1. chalcopyrite copper aluminum ditelluride: r2SCAN effective mass of electrons 0.14 m0